DFT results

According to PBEsol, the (001) surface of rock-salt HfN (space group Fm-3m) (4.5 Å film) has a density of states within about 0.2 eV of the Fermi level of 0.462 states/eV per atom.